Computed values

Al$_{6}$N$_{5}$P (P31m), +1.2% isotropic strain within the (0001) plane | PET-OMAD-S (machine-learned potential) | volume 11.9 Å³/atom
Ti$_{3}$GaC (Cmcm) | DFT (LDA) | density of states within about 0.4 eV of the Fermi level 0.718 states/eV per atom
TiNbTaC$_{3}$ (Imm2) | HSEsol | calculated band gap 0.00 eV
Fr$_{2}$NbSeCl$_{5}$ (I4mm), +3% strain applied along the [001] axis | DFT-PBEsol | volume 32.3 Å³/atom
Zr$_{3}$Te$_{2}$Se (R32) | HISS | calculated band gap 0.00 eV
KB2SbO6 (R-3) | DFT-PBEsol | lowest optical phonon at the zone centre (negative if imaginary) 114.6 cm⁻¹ | mean electronic relative permittivity 2.979 | long-wavelength refractive index (mean over directions) 1.726 | birefringence (extraordinary less ordinary index) -0.230
YSi2 (P6/mmm) | DFT-PBEsol | lowest optical phonon at the zone centre (negative if imaginary) 139.9 cm⁻¹
AuPd (I4$_{1}$/amd) | DFT-HSE06 | density of states within about 0.2 eV of the Fermi level 0.214 states/eV per atom
KHS (P2$_{1}$/m), +2.4% isotropic strain within the (001) plane | PBEsol+D3 | energy relative to the unstrained cell 2.592 meV/atom | mean in-plane stress, positive in tension 0.833 GPa
Mg3PBr3 (Pm-3m) | DFT-r2SCAN | volume 22.8 Å³/atom
Mo$_{2}$Al$_{3}$ (Fdd2), with the lattice vectors of Nb$_{2}$Al$_{3}$ | HISS+SOC | calculated band gap 0.00 eV
CsKTe (F$\bar{4}$3m) | DFT-PBEsol | bulk modulus 13 GPa
YAgSn (F$\bar{4}$3m) | PET-OMat-S (machine-learned potential) | bulk modulus 68 GPa
SrZn$_{5}$ (P6/mmm) | r2SCAN+SOC | density of states within about 0.4 eV of the Fermi level 0.358 states/eV per atom
Ga$_{3}$PAs$_{2}$ (I4/mmm) | DFT-PBEsol (remark: without LO-TO splitting) | top optical phonon 240 cm-1
In3AlAs2Sb2 (Pmm2), +2% uniaxial strain along [010] | DFT-r2SCAN | lowest optical phonon at the zone centre (negative if imaginary) 38.48 cm⁻¹
Cs$_{4}$RbCuO$_{2}$Se (P4/mmm) | DFT (LDA) | mean electron mass 0.45 m_e
NaLaTe2 (R-3m) | DFT-PBEsol | volume 33.5 Å³/atom
TiGeO4 (Cmmm) | PET-OMat-S (machine-learned potential) | volume 10.3 Å³/atom
TaCo5 (Cmmm) | DFT-r2SCAN | lattice constant a 3.559 Å | lattice constant b 10.99 Å | lattice constant c 3.573 Å | density 11.30 g/cm³ | mean distance to the nearest neighbour 2.457 Å | mean distance from Ta to its 12 nearest neighbours 2.590 Å
Ba$_{2}$Ga$_{3}$Si (P6/mmm), -3% (11$\bar{2}$0) biaxial strain, out-of-plane dimension fixed | PET-OMat-S (machine-learned potential) | energy relative to the unstrained cell 16.49 meV/atom | mean in-plane stress, positive in tension -3.297 GPa
K2NiF4-type Rb$_{2}$MgF$_{4}$ (I4/mmm) | vdW-DF3-opt2 (remark: without LO-TO splitting) | top optical phonon 420 cm-1
Ge$_{5}$Si$_{3}$ (Cm) | SG4 | volume 21.4 Å³/atom
Hf$_{3}$Pd$_{2}$Zn (P4mm) | DFT-PBEsol (remark: without LO-TO splitting) | top optical phonon 188 cm-1
ScInN$_{2}$ (P3m1) | DFT-r2SCAN | lattice constant a 3.553 Å | lattice constant c 5.492 Å | density 5.193 g/cm³ | mean distance to the nearest neighbour 2.123 Å | shortest distance from In to its first shell of neighbours 2.158 Å | longest distance from In to its first shell of neighbours 2.185 Å
MoCr$_{7}$ (I4/mmm), +1% isotropic strain within the (001) plane | MACE-MPA-0 (machine-learned potential) | energy relative to the unstrained cell 4.054 meV/atom | mean in-plane stress, positive in tension 5.152 GPa
PbLaAgSeTe2 (Cmcm) | TM | volume 29.1 Å³/atom
Hg2Cd2Se2TeS (P1) | DFT-HSE06 | calculated smallest direct gap 0.720 eV | hole mass (harmonic mean over directions) 0.166 m_e
SrZn$_{2}$SnGe (I4mm) | HISS | lowest optical phonon at the zone centre (negative if imaginary) -63.21 cm⁻¹
VPd$_{3}$Cu$_{2}$ (P4/mmm) | DFT-r2SCAN | volume 13.5 Å³/atom
IrRhAl$_{2}$ (Cmme) | DFT-r2SCAN | energy of formation -0.78 eV/atom
InGa$_{2}$Al$_{3}$Sb$_{6}$ (P3m1), at 4 GPa | MACE-MPA-0 (machine-learned potential) | volume 28.8 Å³/atom